Computed values

Calculations on gaseous SiCpH2 (name: (cyclopentadienyl)dihydridosilicon) with ωB97M-V//ωB97X-D3(BJ) (remark: not checked against measurements) yield an AEA of 1.68 eV and an anion VDE of 2.39 eV.
Calculations on gaseous MnCp(PH3) (name: (cyclopentadienyl)(phosphine)manganese) with ωB97M-V//ωB97X-D3(BJ) (remark: not checked against measurements) yield an EA_ad (anion is a loosely bound fragment complex) of 0.77 eV.
With CCSD(T)//ωB97X-D3(BJ), we obtain for gaseous SiF4(NHMe2) (name: (dimethylamine)tetrafluorosilicon) (remark: not checked against measurements; the ion is at best metastable; a dipole-bound anion wouldn't show in this basis) an EA_ad (anion is a loosely bound fragment complex) of -0.71 eV.
Calculations on gaseous Ni(CO)3(PMe3) (name: tricarbonyl(trimethylphosphine)nickel) with ωB97M-V//ωB97X-D3(BJ) (remark: not checked against measurements; the double hybrid and the other functionals disagree; the ion is at best metastable; a dipole-bound anion wouldn't show in this basis) yield an EA_ad (anion is a loosely bound fragment complex) of -0.12 eV.
Calculations on gaseous Sn(iPr-amd) (name: (N,N'-diisopropylacetamidinato)tin) with ωB97M-V//ωB97X-D3(BJ) (remark: not checked against measurements) yield an AEA of 0.13 eV.
Calculations on gaseous HfH (name: hafnium monohydride) with ωB97M-V//ωB97X-D3(BJ) yield an AEA of 0.22 eV.
Calculations on gaseous Hf(NMe2)3(O2CH) (name: tris(dimethylamido)(formato)hafnium) with PBE0-D3(BJ)//ωB97X-D3(BJ) (remark: not checked against measurements; the ion is at best metastable) yield an AEA of -0.10 eV and an anion VDE of 1.58 eV.
Calculations on gaseous Co(NCMe) (name: (acetonitrile)cobalt) with ωB97M-V//ωB97X-D3(BJ) (remark: not checked against measurements; a ground state's spin is unsure; spin-contaminated) yield an EA_ad (anion is a loosely bound fragment complex) of 0.77 eV.
Calculations on gaseous HfH4 (name: hafnium tetrahydride) with CCSD(T)//ωB97X-D3(BJ) yield an AEA of 0.47 eV.
Calculations on gaseous HfCl2(NH3) (name: amminedichlorohafnium) with CCSD(T)//ωB97X-D3(BJ) (remark: not checked against measurements) yield an EA_ad (anion is a loosely bound fragment complex) of 0.75 eV and a vertical electron detachment energy of the weakly bound anionic fragment complex of 1.64 eV.
Calculations on gaseous As(NH2)(NHtBu) (name: amido(tert-butylamido)arsenic) with ωB97M-V//ωB97X-D3(BJ) (remark: not checked against measurements) yield an AEA of 0.75 eV.
With PBE0-D3(BJ)//ωB97X-D3(BJ), we obtain for gaseous VCpF (name: (cyclopentadienyl)fluorovanadium) (remark: not checked against measurements; a ground state's spin is unsure; the ion is at best metastable; a dipole-bound anion wouldn't show in this basis) an AEA of -0.03 eV.